Calculated properties

Calculations on the band of the Si-H stretch of SiH3 bonded to Ge (2 modes per cell) at the reacting site after the step SiH4(g) → SiH3* + H* (at two bonded surface atoms (bare Ge and bare Ge)) on (110)-oriented silicon with hydrogen surface termination outside the reaction site (cell area 1.3 nm²) with DFT (PBEsol) (remark: not checked against measurements; the product may have lower forms) yield an infrared intensity (per cell, field normal to the surface) of 28 km/mol.
Calculations on the band of the bend of SiH bonded to three C (8 modes per cell) at the reacting site after the step Si-H* + HfCl4 → Si-HfCl3* + HCl on H-terminated 4H-SiC(0001) (one H per surface Si atom) (cell area 1.0 nm²) with rev-vdW-DF2 (remark: not checked against measurements; the product may have lower forms; less sure, as it couples to atoms that were held) yield an infrared intensity (per cell, field normal to the surface) of 17 km/mol.
With DFT (PBEsol), we obtain for the band of the antisymmetric deformation of CH3 bonded to In (4 modes per cell) at the reacting site after the step O-H* + InMe3 → O-InMe2* + CH4 on (101)-oriented alpha-cristobalite SiO2 with 4.9 Q3 Si-OH surface sites per nm² (cell area 1.6 nm²) (remark: not checked against measurements; the product may have lower forms) an infrared intensity (per cell, field normal to the surface) of 3.6 km/mol.
With DFT (PBEsol), we obtain for the band of the bend of NH bonded to three Al (the highest in wavenumber of 3 such; one mode per cell) at the reacting site after the step N-H* + HfCl4 → N-HfCl3* + HCl on AlN(10-10) with all Al on-top sites singly occupied by NH2 and all N on-top sites by H (cell area 0.9 nm²) (remark: not checked against measurements; the product may have lower forms; rough, from few k-points) an infrared intensity (per cell, summed over both in-plane directions) of 130 km/mol.